- gaseous FeI(CO), name: carbonyliodoiron: B2GP-PLYP-D3(BJ)//ωB97X-D3(BJ) (remark: not checked against measurements; probably a little low, as the bonds to iodine come out too short) vertical electron affinity 0.80 eV, anion vertical detachment energy 1.20 eV
- gaseous TiCp(OMe)2⁻, singlet, anion of: (cyclopentadienyl)dimethoxotitanium: B2GP-PLYP-D3(BJ)//ωB97X-D3(BJ) (remark: a ground state's spin is unsure; more diffuse functions might bind the anion more; the ion is at best metastable) electronic energy of the triplet relative to the singlet 0.07 eV
- aqueous [Zn(C2H3O2)(H2O)5]⁺, octahedral, singlet, ligand bound by 1 carboxyl O; ligand, in any protonation state: acetate: B3LYP-D4/C-PCM with 12 explicit outer waters mean bond length from Zn to the ligand's carboxyl O 2.133 Å, mean bond length from Zn to water 2.145 Å, number of hydrogen bonds donated to the outer waters 9, number of hydrogen bonds accepted from the outer waters 7
- α-quartz SiO2 in P3221, Al on Si's site, in its lowest form at each charge: HSEsol (remark: not checked against measurements) relaxation volume (charge +1, Fermi level at the valence band top) 9.3 Å³, relaxation volume (charge +1, Fermi level at the conduction band bottom) 25.9 Å³
- S impurity at the Σ5 (210)[001] symmetric tilt grain boundary in face-centered cubic Cu, solute coverage of one atom per 0.86 nm²: r2SCAN (remark: not checked against measurements) free-surface segregation energy from a substitutional site in bulk Cu (negative if bound) (solute at its most stable site on either fracture surface) -2.64 eV
- monoclinic hafnia, point defect Cᵢ, total magnetic moment 0 μB for q = +4 and 1 μB for q = +3, metastable configuration at q = +3: r2SCAN (remark: one charge is never the lowest (negative U); from an extrapolated curve; such values missed their lab check) relaxation energy (charge +3, from the geometry of charge +4) 0.83 eV, Huang Rhys factor (charge +3, from the geometry of charge +4) 24
- interstitial B at the (011) twin boundary in C54 TiSi2, most stable site, one solute atom per 1.13 nm², with a the shortest axis and c the longest: r2SCAN shortest B-Si distance from the solute 2.01 Å, shortest B-Ti distance from the solute 2.49 Å, Bader charge of the B solute -2.30 e, Voronoi volume of the B solute 9.4 Å³
- polar orthorhombic (Pca21) ZrO2 with Nb on 3.12% of the cation sites and N on 1.56% of the anion sites, stress-free, one quasi-random Zr31NbO63N cell: PBEsol mean static permittivity (at fixed strain) 27.0, static permittivity along the long axis a (at fixed strain) 22.8, static permittivity along b (at fixed strain) 29.6, static permittivity along the polar axis c (at fixed strain) 28.5
- gaseous Si(NEt2)⁻, triplet, anion of: (diethylamido)silicon: ωB97X-D3(BJ) (remark: a ground state's spin is unsure; more diffuse functions might bind the anion more) Hirshfeld charge on the Si atom -0.58 e, Hirshfeld charge on the diethylamido ligand -0.42 e, Hirshfeld spin population on the Si atom 1.66, Hirshfeld spin population on the diethylamido ligand 0.34
- 3C-silicon carbide in F4̄3m, point defect C_Si, 3C polytype, charge 0, Td symmetry, atom: the defect's C, with 4 C as neighbours: r2SCAN single-atom (Einstein) wavenumber (stiffest axis, with all other atoms held) 690 cm-1, single-atom (Einstein) wavenumber (middle axis, with all other atoms held) 688 cm-1, single-atom (Einstein) wavenumber (softest axis, with all other atoms held) 684 cm-1
- gaseous Si(OH)(OEt)2, name: diethoxo(hydroxo)silicon: binary-encounter-Bethe (BEB) theory on Hartree-Fock orbitals with an ωB97M-V threshold (remark: not checked against measurements) total electron-impact ionization cross section at 50 eV 16.0 Å², total electron-impact ionization cross section at 70 eV 17.5 Å², total electron-impact ionization cross section at 100 eV 17.5 Å², total electron-impact ionization cross section at 200 eV 14.3 Å², total electron-impact ionization cross section at 500 eV 8.63 Å², total electron-impact ionization cross section at 1000 eV 5.28 Å²
- tBuCOOH adsorbed on bare Co(0001), coverage 1.19 per nm², intact: r2SCAN+rVV10 (remark: this method missed its lab check) adsorption energy (negative if bound) -1.09 eV
- the reaction CoCl* → Co* + Cl* on Al/Co-terminated CoAl(110): harmonic transition-state theory on RPBE//rev-vdW-DF2 (remark: may include the slab's own magnetism; the program warned about an electronic state) log10 of the backward rate constant in s⁻¹ (300 °C, per site at unit coverages) 8.5
- W-substitutional Fe in freestanding ML 2H-WS₂: r2SCAN+rVV10 (remark: not checked against measurements) formation energy when neutral (from bcc Fe and bcc W) 3.30 eV
- cyclo[C(CCH₂)CHCHCHCH]* to cyclo[C(CCH₂)CCHCHCH]* + H* over Ru/Si-terminated CsCl-type RuSi(110): r2SCAN+rVV10//rev-vdW-DF2 (remark: not checked against measurements) reaction energy (each species adsorbed separately) -0.10 eV
- atomic H adsorbed on Si(110), with one H on each top Si atom, coverage 0.80 per nm²: r2SCAN+rVV10 (remark: not checked against measurements; at best metastable, as a reacted form is lower in r2SCAN+rVV10; a bond of the surface opens) adsorption energy (negative if bound) -0.95 eV, adsorption energy (against half a free H2 molecule) 1.38 eV